DFT results

PBE run on Mg14SiBi in Amm2, -0.75% biaxial strain in the (001) plane finished: mean density of states in a window of roughly ±0.4 eV centred on EF = 0.417 states/eV per atom, strain energy per atom = 0.749 meV per atom, direction-averaged in-plane stress σip (positive for tension) = -0.516 GPa
PBEsol run on LaYV₂O₆ in P-3m1 finished: enthalpy of formation = -2.80 eV atom⁻¹
PET-OMat-S (machine-learned potential) run on Ga₅P₃As₂ in R3m, uniaxial strain ε = -4.5% along [1-100] finished: strain energy per atom = 16.12 meV per atom, uniaxial stress σ (positive in tension) = -5.182 GPa
r2SCAN run on ZnSiN₂ in R3m, under 10 GPa pressure finished: cell length a = 3.004 Å, unit cell dimension c = 15.31 Å, ρ_calc = 5.059 g/cc, average nearest-neighbour interatomic distance = 1.753 Å, minimum first-shell distance around Si = 1.629 Å, distance from Si to its farthest first-shell neighbor = 1.629 Å
PET-OMAD-S+D3(BJ) (machine-learned potential) run on ScInN₂ in R-3m (remark: without LO-TO splitting) finished: top zone-centre optical mode = 632 cm⁻¹
PBE run on PtNiAlAs in Pmn2₁ finished: distance from As to its farthest first-shell neighbor = 2.878 Å
PBE run on LaYLu₂O₆ in P-3m1 finished: average volume per atom = 15.7 Å³/atom
PBE run on Zr₉Cr₄Si in P6₃/mmc finished: average volume per atom = 19.3 Å³/atom